DFT results

compound & symmetry & theory & result \\
\hline
CaHfO$_{3}$ & I4/mcm & r2SCAN meta-GGA & average net Bader charge per Ca atom 1.63 e; average net Bader charge per Hf atom 2.69 e; average net Bader charge per O atom -1.44 e \\
C17H19NO2 & P21 & r2SCAN+rVV10 & average QTAIM atomic volume of C 9.1 Å3; average QTAIM atomic volume of H 6.4 Å3; average QTAIM atomic volume of O 16.2 Å3; average QTAIM atomic volume of N 14.3 Å3 \\